First-principles data

Task: estimate the DFT-PBEsol result for zinc-blende CdS (remark: doubtful).
Answer: static k value 10.1
In the lab, CdS (hexagonal, P63mc) shows a static permittivity of 8.9 (single crystal).

Q: What does DFT-PBEsol give for Mg₃CTe (Pm3̄m) (+0.8% isotropic strain within the (001) plane) (remark: doubtful)?
A: The static k value is 29.3.

Task: estimate the DFT-PBEsol result for ZrGeO₄ (I4̄m2) (at a pressure of 8 GPa).
Answer: static k value 12.0

Q: What does PW91 give for CaCl₂ (Fm3̄m)?
A: The static k value is 10.9.
Experimentally, CaCl2 (deformed rutile, Pnnm) has a static permittivity of 10.5.

Task: estimate the DFT-PBEsol result for HfTiMg₂O₆ (R3).
Answer: static k value 16.5

Task: estimate the DFT-PBE result for Al₃PAs₂ (I4̄m2) (+2.4% [001] uniaxial strain).
Answer: static k value 11.3

Q: What does DFT-PBEsol give for SiO₂ (P3₁21) (+2.4% isotropic strain within the (0001) plane)?
A: The static k value is 4.6.
Experimentally, unstrained SiO2 (quartz, P3121) has a static permittivity of 4.5 (at 1.8 GHz).

Q: What does DFT-PBEsol give for GaAlAs2 (R3m) (-0.8% biaxial strain in the (0001) plane) (remark: doubtful)?
A: The static k value is 13.5.

Q: What does DFT-PBEsol give for AlGaN₂ (P4/mmm) (+1.6% isotropic strain within the (001) plane)?
A: The static k value is 38.1.

Q: What does DFT-PBE give for B1 MgO?
A: The static k value is 11.1.
In the lab, it shows a static permittivity of 9.8 (at 10 GHz).

Task: estimate the PBE+D3(BJ) result for zinc-blende GaN (F-43m).
Answer: static k value 10.8
As measured, it has a static permittivity of 9.3 (zincblende).

Task: estimate the DFT-PBEsol result for NaBiS2 (R-3m) (+1.6% biaxial strain in the (0001) plane).
Answer: static k value 46.8

Task: estimate the DFT-r2SCAN result for GeSi₃O₈ (C2/m).
Answer: static k value 11.3

Task: estimate the DFT (LDA) result for tetragonal ZrO₂ (remark: doubtful).
Answer: static k value 39.2
In the lab, it shows a static permittivity of 26 (tetragonal, ceramic, 298 K, at 100 kHz).

Q: What does DFT-PBEsol give for Al4P3As (I-42m) (+0.5% biaxial strain in the (001) plane)?
A: The static k value is 10.8.

Task: estimate the DFT-PBE result for ScYO₃ (P3m1).
Answer: static k value 24.5
Experimentally, ScYO3 (amorphous) has a static permittivity of 17 (film).